compound  symmetry  functional  ΔEf [eV per atom]
TaNi9In2  P4/mmm  r2SCAN  -0.2
YMg5  P-62m  r2SCAN  0.0